Calculated properties

Calculations on neutral Zr on the Pd site (site 1 of 4) in Pd9YZr2 in P4/mmm (pure-element reservoirs, 24-atom supercell) with HSE06 (remark: doubtful: it includes the strain energy of another functional's geometry) yield a defect formation energy of 3.98 eV. With HISS+SOC, we obtain for Pb3S2Te3Zn2 (010) in Cm (6.1 Å thin film) a calculated smallest direct gap of 0.828 eV. With HSE06, we obtain for RbNa2SbO4 in I-42m a calculated band gap of 4.49 eV. With PBEsol, we obtain for the (010) surface of Ba2CaNbO6 in C2/m (8.9 Å film) a surface energy of 0.98 J/m². With PBEsol, we obtain for a neutral Mn vacancy in Cs2MnSe2 in Ibam (30-atom cell) (remark: not the ground state) a net spin moment of the cell of 23 μB and a largest spin moment on one atom of 4.133 μB. Calculations on Hf2Mg2Pt3 (10-11) in R-3m (11.7 Å thin film) with rev-vdW-DF2 yield a work function of 3.46 eV. Calculations on a neutral Al vacancy (site 2 of 3) in IrRh4Al5 in P4/mmm (40-atom cell) with PBEsol yield a density of states within about 0.4 eV of the Fermi level of 0.210 states/eV per atom. Calculations on the (100) surface of MgAgZn2 in I-4m2 (8.2 Å film) with HISS (remark: doubtful: it includes the strain energy of another functional's geometry) yield a surface energy of 0.93 J/m². With HSE06, we obtain for a neutral Al vacancy in AlAs2In3Sb2 in P1 (32 atoms/cell) a calculated widest gap near the Fermi level of 0.525 eV and a calculated gap between filled and empty levels of 0.000 eV. With HSE06, we obtain for InPdTiZr (110) in P4mm (12.8 Å thin film) a work function of 4.05 eV. With r2SCAN, we obtain for a neutral native Hf interstitial in HfLa2O7Zr in Imma (44 atoms/cell) a calculated widest gap near the Fermi level of 2.533 eV and a calculated gap between filled and empty levels of 1.794 eV. Calculations on Al2FeSc (110) in P4/mmm (4.1 Å thin film) with r2SCAN yield a work function of 3.69 eV. With r2SCAN, we obtain for Pt3Si3Ti2Zr (11-20) in P3m1 (4.2 Å thin film) a surface energy of 2.08 J/m². Calculations on neutral Cd on the Zn site (site 2 of 2) in CdMgO6Zn4 in P3 (pure-element reservoirs, 36-atom supercell) with SevenNet-l3i5 (machine-learned potential) yield a defect formation energy of 1.28 eV. Calculations on a neutral S vacancy (site 3 of 3) in Ca6S5 in C2/m (33 atoms/cell) with r2SCAN yield a mean outward shift of the defect site's first shell of neighbours of -0.012 Å and a largest shift of a host atom of 0.015 Å. With r2SCAN, we obtain for KN4Rb (010) in C2/m (4.4 Å thin film) a density of states within about 0.2 eV of the Fermi level of 0.800 states/eV per atom.